Computed values

PBEsol gives the v<sub>As</sub><sup>0</sup> defect in RhNiAs in P4/nmm (24 atoms per supercell) (remark: doubtful) a D(E) averaged from about 0.4 eV below to about 0.4 eV above E<sub>F</sub> of 0.662 states/eV per atom.
r2SCAN predicts that the v<sub>Ba</sub><sup>0</sup> defect (site 1 of 2) in Ba<sub>3</sub>CaRu<sub>2</sub>O<sub>9</sub> in P-3m1 (30 atoms per supercell) (remark: doubtful) has a D(E) averaged from about 0.4 eV below to about 0.4 eV above E<sub>F</sub> of 0.555 states/eV per atom.
PBEsol gives the Zr<sub>Y</sub> defect in elpasolite cesium sodium yttrium fluoride (site fraction 1/4) a total spin moment m<sub>s</sub> of the cell of 0.999 μB and a largest atomic spin magnetic moment of 0.721 μB.
PBE+D3(BJ) gives the Cl<sub>Te</sub> defect (next to 3 Ta) in TaW<sub>3</sub>S<sub>6</sub>Te<sub>2</sub> in P3m1 (site fraction 1/6) a lattice constant a of 3.237 Å, a length of lattice vector c of 25.18 Å, an average distance from the impurity site to the 3 nearest atoms of 2.471 Å and a ΔV/V (per-atom volumes) of -0.114 %.
PBE predicts that a vanadium substitutional on Ti in a sheet of TiSe<sub>2</sub> (titanium diselenide) (site fraction 1/12) has a D(E) averaged from about 0.4 eV below to about 0.4 eV above E<sub>F</sub> of 0.326 states/eV per atom, a spin polarization ratio near the Fermi energy of 21.88 %, a total spin moment m<sub>s</sub> of the cell of 1.47 μB and a largest atomic spin magnetic moment of 1.147 μB.
r2SCAN gives In<sub>3</sub>Cu<sub>5</sub>O<sub>4</sub> in P2 (remark: doubtful: it includes the strain energy of another functional's geometry) an E<sub>form</sub> of -0.51 eV per atom.
PBE gives CuPt-ordered In<sub>0.5</sub>Ga<sub>0.5</sub>Sb(11-20) (9.1 Å thick layer) an IP of 4.59 eV.
PBE predicts that a sheet of ScTeI (remark: doubtful) has an IP of 5.86 eV.
LDA gives Fe<sub>3</sub>CoB<sub>2</sub>(110) in Fmm2 (7.0 Å thick layer) a work function Φ of 4.83 eV.
r2SCAN+D3(BJ) gives a two-dimensional structure of Mo<sub>3</sub>Se<sub>5</sub>Te in Cm (layer count 2) (remark: doubtful) an IP of 4.92 eV.
HSE06 gives Ba<sub>2</sub>ScTaS<sub>6</sub>(11-20) in R-3 (14.1 Å thick layer) an electron affinity χ of 4.73 eV.
PBE predicts that the v<sub>W</sub><sup>0</sup> defect (site 2 of 3) in ordered W<sub>0.75</sub>Mo<sub>0.25</sub>O<sub>3</sub> in P4mm (32 atoms per supercell) has an average outward relaxation of the first-neighbor shell around the defect of -0.374 Å and a maximum change in position of a host atom of 1.775 Å.
PBE+D3(BJ) gives NbVW<sub>2</sub>S<sub>7</sub>Se in Pm a volumetric mass density of 6.358 g/cm3, an average distance from each atom to its closest neighbor of 2.402 Å, a lattice constant a of 5.553 Å, a lattice parameter b of 3.201 Å, a length of lattice vector c of 11.97 Å and a cell angle beta (conventional cell) of 90.02 °.
PBEsol gives the Co<sub>Ga</sub> defect (site 1 of 2) in ordered In<sub>0.5</sub>GaAl<sub>0.5</sub>O<sub>3</sub> in Cm (site fraction 1/6) a lattice constant a of 12.42 Å, a lattice parameter b of 3.097 Å, a length of lattice vector c of 5.928 Å, an average distance from the impurity site to the 4 nearest atoms of 1.857 Å and a ΔV/V (per-atom volumes) of 0.129 %.
LDA predicts that the Te<sub>Se</sub><sup>0</sup> defect in a sheet of Sb<sub>2</sub>SeTe<sub>2</sub> (35 atoms per supercell) (remark: doubtful) has an electron affinity χ of 4.65 eV.
WC predicts that the (11-20) surface of MgCdSSe in P3m1 (16.7 Å film) has an electron affinity χ of 4.23 eV.
PBEsol predicts that the v<sub>O</sub><sup>0</sup> defect (4-fold site) in ordered Hf<sub>0.75</sub>Ti<sub>0.25</sub>O<sub>2</sub> in I-42m (supercell size: 24 atoms, reference: pure elements) has a defect formation energy of 5.82 eV.
r2SCAN+D3(BJ) gives the Fe<sub>Ta</sub> defect in TaMoS<sub>2</sub>Se<sub>2</sub> in P-6m2 (site fraction 1/4) a substitution energy E<sub>sub</sub> of 2.51 eV.
SevenNet-l3i5 (machine-learned potential) gives FeNi<sub>3</sub>B<sub>2</sub>(110) in Fmm2 (5.4 Å thick layer) a γ<sub>surf</sub> of 2.53 J/m^2.
HSE06 predicts that Al<sub>3</sub>PAs<sub>2</sub> in P3m1 has a theoretical bandgap energy of 2.11 eV.
r2SCAN predicts that a neutral C interstitial in Ag2In5 in C2/m (28-atom cell) has a D(E) averaged from about 0.4 eV below to about 0.4 eV above E<sub>F</sub> of 0.373 states/eV per atom.
HSE06@PBE gives a two-dimensional structure of In<sub>3</sub>Se<sub>2</sub>S in Cm (layer count 2) a theoretical bandgap energy of 1.82 eV.
PBEsol predicts that the (110) surface of chalcopyrite CdGeAs2 in I-42d (8.4 Å film) has a γ<sub>surf</sub> of 0.57 J/m^2.
r2SCAN predicts that the Cd<sub>Sc</sub><sup>0</sup> defect in ScCd<sub>3</sub> in P6<sub>3</sub>/mmc (Cd-rich case, periodic cell with 24 atoms) has a defect formation energy of 0.42 eV.
PET-OMat-S (machine-learned potential) predicts that Si<sub>2</sub>GeC in P-4m2 has a K<sub>0</sub> of 114 GPa.
PBEsol predicts that a two-dimensional structure of W<sub>3</sub>Te<sub>2</sub>S<sub>4</sub> has an IP of 5.11 eV.
PBE predicts that Te substituting for As in zinc-blende AlAs in F-43m (1 in 16) has a theoretical widest gap in the density of states around E<sub>F</sub> of 1.226 eV and a theoretical energy gap between occupied and unoccupied states of 0.000 eV. Experimentally, undoped AlAs (zincblende, F-43m) has a band gap of 2.13 eV (300 K).
LAK predicts that Al<sub>4</sub>GeO<sub>8</sub>(001) in C2/m (22.8 Å thick layer) (remark: doubtful: it includes the strain energy of another functional's geometry) has a γ<sub>surf</sub> of 1.70 J/m^2.
PBE predicts that Ta<sub>3</sub>B<sub>2</sub>(100) in P4/mbm (12.4 Å thick layer) has an average distance from each atom to its closest neighbor of 2.188 Å, a geometric slab thickness excluding atomic radii of 11.18 Å and a shortest interatomic distance d<sub>min</sub> of 1.787 Å.
PBEsol gives the (100) facet of RbGeCl<sub>3</sub> (rubidium germanium chloride) in P2<sub>1</sub>/m (5.5 Å thick layer) an average distance from each atom to its closest neighbor of 2.509 Å, a geometric slab thickness excluding atomic radii of 3.152 Å and a shortest interatomic distance d<sub>min</sub> of 2.308 Å.
optB86b-vdW predicts that MnCo<sub>3</sub> in Pm-3m (remark: doubtful) has a D(E) averaged from about 0.2 eV below to about 0.2 eV above E<sub>F</sub> of 1.968 states/eV per atom and a Fermi velocity averaged over the Fermi surface of 2.153 10⁵ m/s.
PBEsol gives In3GaTe4 in I-42m an E<sub>form</sub> of -0.26 eV per atom.